Computed values

Formula	Symmetry	Case	Theory	Remark	Result
C₂Si₃Sn	P3m1, no. 156	at p = 4 GPa	CHGNet 0.3.0 (machine-learned potential)	-	cell volume per atom 14.7 Å3/atom
Ti5Co3	P4/mmm	at 12 GPa	DFT-LDA	doubtful: the result may owe much to the strain of another method's geometry	highest spin magnetic moment among all atomic sites 0.000 μ_B
FePt3Pd8	P2/m	-	r²SCAN	-	net spin moment 0.59 μB/atom
TiCo	P4/mmm	on the lattice of TiIr	GGA-PBEsol	-	electronic DOS in a window of about ±0.2 eV centered on the Fermi energy 1.395 states/eV per atom; average band velocity magnitude at EF 2.675 10⁵ m/s; highest spin magnetic moment among all atomic sites 0.000 μ_B
ScIrTiSi2	C2/m	-	PET-OMat-S (machine-learned potential)	-	G_VRH 79.41 GPa; polycrystalline Young's modulus (Hill) 201.8 GPa; Poisson's ratio (Voigt–Reuss–Hill average) 0.270; polycrystalline longitudinal sound velocity 5.986 km s⁻¹; shear sound speed (polycrystalline) 3.358 km s⁻¹; Debye temperature derived from elastic moduli 440.7 K
Co₅MnTl₆	Cmmm, no. 65	-1% (001) biaxial strain	r²SCAN	doubtful	cell volume per atom 17.6 Å3/atom
MoIrAu	P21/m	-	WC	-	electronic DOS in a window of about ±0.2 eV centered on the Fermi energy 0.649 states/eV per atom
Cu₇Sn₃	C2/m, no. 12	+3% uniaxial strain parallel to [001]	r²SCAN	-	cell volume per atom 14.9 Å3/atom
C₅H₄N₂O₂	P2₁/m, no. 11	at p = 3 GPa	DFT-LDA	-	calculated minimum direct band gap 2.487 eV
FeMoO₆Pb₂	I4/m, no. 87	-	HSE	doubtful	highest spin magnetic moment among all atomic sites 4.067 μ_B
CO2-III	Cmce	-	rVV10	-	electron effective mass 0.71 mₑ
NiRu₂W	P4/mmm, no. 123	-	r²SCAN	-	single-crystal elastic constant C13 260.1 GPa; single-crystal elastic constant C33 440.4 GPa; single-crystal elastic constant C44 210.2 GPa; Poisson's ratio (Voigt–Reuss–Hill average) 0.282; polycrystalline longitudinal sound velocity 6.156 km s⁻¹; shear sound speed (polycrystalline) 3.393 km s⁻¹